First-principles data

anti-NiAs-type niobium nitride by PBEsol => product of resistivity and electron mean free path in the ab plane 24.44 10⁻¹⁶ Ω m², c-axis resistivity–mean free path product 16.72 10⁻¹⁶ Ω m²
HfNbCN [P3m1] by PBE => product of resistivity and electron mean free path in the ab plane 40.55 10⁻¹⁶ Ω m², c-axis resistivity–mean free path product 17.28 10⁻¹⁶ Ω m²
rhombohedral Ag₂Bi [R-3m, #166] by PBEsol => product of resistivity and electron mean free path in the ab plane 10.71 10⁻¹⁶ Ω m², c-axis resistivity–mean free path product 13.37 10⁻¹⁶ Ω m²
trigonal RhCu₂ [P-3m1, #164], cell parameters taken from RhCo₂ by PBEsol => product of resistivity and electron mean free path in the ab plane 6.670 10⁻¹⁶ Ω m², c-axis resistivity–mean free path product 7.614 10⁻¹⁶ Ω m²
kotulskite (palladium monotelluride) by PBEsol => product of resistivity and electron mean free path in the ab plane 11.56 10⁻¹⁶ Ω m², c-axis resistivity–mean free path product 6.884 10⁻¹⁶ Ω m²
TiTaGe2 [P4/mmm] by PBEsol => product of resistivity and electron mean free path in the ab plane 8.959 10⁻¹⁶ Ω m², c-axis resistivity–mean free path product 9.600 10⁻¹⁶ Ω m²
rhombohedral WSiC₂ [R3m, #160] by LDA => product of resistivity and electron mean free path in the ab plane 13.34 10⁻¹⁶ Ω m², c-axis resistivity–mean free path product 23.99 10⁻¹⁶ Ω m²
rhombohedral Ca₂P [R-3m, #166] by LDA => product of resistivity and electron mean free path in the ab plane 29.27 10⁻¹⁶ Ω m², c-axis resistivity–mean free path product 42.24 10⁻¹⁶ Ω m²
1T-PtSe2 [P-3m1], at 1 GPa by PBE+D3(BJ) => product of resistivity and electron mean free path in the ab plane 26.45 10⁻¹⁶ Ω m², c-axis resistivity–mean free path product 30.18 10⁻¹⁶ Ω m²
rhombohedral ordered AlSb₀.₅P₀.₅ [R-3m, #166] by PBE => product of resistivity and electron mean free path in the ab plane 10.05 10⁻¹⁶ Ω m², c-axis resistivity–mean free path product 14.56 10⁻¹⁶ Ω m²
rhombohedral tantalum ditelluride (TaTe₂) [R-3m, #166] by LDA => product of resistivity and electron mean free path in the ab plane 11.49 10⁻¹⁶ Ω m², c-axis resistivity–mean free path product 35.59 10⁻¹⁶ Ω m²
rhombohedral PtSnO₂ [R-3m, #166], cell parameters taken from PtCoO₂ by PBEsol => product of resistivity and electron mean free path in the ab plane 9.559 10⁻¹⁶ Ω m²
gamma-TiAl [P4/mmm], at 3 GPa by PBE => product of resistivity and electron mean free path in the ab plane 8.153 10⁻¹⁶ Ω m², c-axis resistivity–mean free path product 10.30 10⁻¹⁶ Ω m²
tetragonal TaRuCoAl [P4mm, #99] by PBEsol => product of resistivity and electron mean free path in the ab plane 9.886 10⁻¹⁶ Ω m², c-axis resistivity–mean free path product 47.20 10⁻¹⁶ Ω m², Poisson's ratio from the Hill-averaged bulk and shear moduli 0.315, aggregate compressional wave velocity VP 5.609 km/s, polycrystalline transverse sound velocity 2.918 km/s, Debye temperature from elastic constants 407.0 K
rhombohedral TiVSi₂ [R-3m, #166], cell parameters taken from TiTaSi₂ by PBEsol => product of resistivity and electron mean free path in the ab plane 12.85 10⁻¹⁶ Ω m², c-axis resistivity–mean free path product 22.50 10⁻¹⁶ Ω m²
rhombohedral HfZrCN [R3m, #160] by PBEsol => product of resistivity and electron mean free path in the ab plane 10.43 10⁻¹⁶ Ω m², c-axis resistivity–mean free path product 10.42 10⁻¹⁶ Ω m²
tetragonal Mo₂Al₃ [I4/mmm, #139] by PBE => product of resistivity and electron mean free path in the ab plane 11.79 10⁻¹⁶ Ω m², c-axis resistivity–mean free path product 15.42 10⁻¹⁶ Ω m², Poisson's ratio from the Hill-averaged bulk and shear moduli 0.317
LaGa2 [P6/mmm], on the lattice of LaCu2 by PBEsol => product of resistivity and electron mean free path in the ab plane 18.44 10⁻¹⁶ Ω m², c-axis resistivity–mean free path product 10.45 10⁻¹⁶ Ω m²
trigonal rhodium ditelluride (RhTe₂) [P-3m1, #164], cell parameters taken from CoTe₂ by rev-vdW-DF2 => product of resistivity and electron mean free path in the ab plane 10.30 10⁻¹⁶ Ω m², c-axis resistivity–mean free path product 15.88 10⁻¹⁶ Ω m²
NiAs-type SnCu [P63/mmc], at 6 GPa by PBEsol => product of resistivity and electron mean free path in the ab plane 8.241 10⁻¹⁶ Ω m², c-axis resistivity–mean free path product 10.28 10⁻¹⁶ Ω m²
tetragonal Nb₂RuCu [P4mm, #99] by PBEsol => product of resistivity and electron mean free path in the ab plane 11.50 10⁻¹⁶ Ω m², c-axis resistivity–mean free path product 14.62 10⁻¹⁶ Ω m²
NiAs-type BiPt [P63/mmc] by PBE => product of resistivity and electron mean free path in the ab plane 9.089 10⁻¹⁶ Ω m², c-axis resistivity–mean free path product 12.12 10⁻¹⁶ Ω m²
ZrSeTe [P3m1] by PBE+D3(BJ) => product of resistivity and electron mean free path in the ab plane 34.99 10⁻¹⁶ Ω m², c-axis resistivity–mean free path product 187.8 10⁻¹⁶ Ω m²
tetragonal YAg₂ [I4/mmm, #139] by PBE => product of resistivity and electron mean free path in the ab plane 15.82 10⁻¹⁶ Ω m², c-axis resistivity–mean free path product 17.64 10⁻¹⁶ Ω m²
rhombohedral PtPd [R-3m, #166], cell parameters taken from CoPd by PBE => product of resistivity and electron mean free path in the ab plane 3.902 10⁻¹⁶ Ω m², c-axis resistivity–mean free path product 3.769 10⁻¹⁶ Ω m²
1T-tantalum diselenide by PBE+D3(BJ) => product of resistivity and electron mean free path in the ab plane 11.28 10⁻¹⁶ Ω m², c-axis resistivity–mean free path product 28.24 10⁻¹⁶ Ω m², E − E_2H 9.66 meV atom⁻¹
tetragonal CuAl₃ [P4/mmm, #123] by PBE => product of resistivity and electron mean free path in the ab plane 6.686 10⁻¹⁶ Ω m², c-axis resistivity–mean free path product 9.211 10⁻¹⁶ Ω m²
tetragonal TaTiC₂ [P4/mmm, #123] by PBE => product of resistivity and electron mean free path in the ab plane 9.388 10⁻¹⁶ Ω m², c-axis resistivity–mean free path product 9.303 10⁻¹⁶ Ω m²
L10 ZnPt [P4/mmm] by PBE => product of resistivity and electron mean free path in the ab plane 12.90 10⁻¹⁶ Ω m², c-axis resistivity–mean free path product 8.115 10⁻¹⁶ Ω m²
trigonal MnFePdNi [P3m1, #156] by PBEsol => product of resistivity and electron mean free path in the ab plane 4.881 10⁻¹⁶ Ω m², c-axis resistivity–mean free path product 10.60 10⁻¹⁶ Ω m²
TaMo [P4/nmm] by PBE => product of resistivity and electron mean free path in the ab plane 7.025 10⁻¹⁶ Ω m², c-axis resistivity–mean free path product 8.142 10⁻¹⁶ Ω m²
MoWNi [P3m1], on the lattice of MoCoNi by PBEsol => product of resistivity and electron mean free path in the ab plane 4.614 10⁻¹⁶ Ω m², c-axis resistivity–mean free path product 15.59 10⁻¹⁶ Ω m²